Calculated properties

Q: What does HSE06 give for monoclinic BiLiMo₆O₂₄Sc₂ (space group P2₁, no. 4)?
A: The calculated band gap Eg is 2.53 eV.